single Sn adatom at a close-packed step on vicinal Ta(110)
functional: PBEsol
first-neighbour Ta distance at the step foot: 2.86 Å
Bader charge at the foot of the step: -0.45 e
magnitude of the Hirshfeld spin moment at the step's foot: 0.00 μB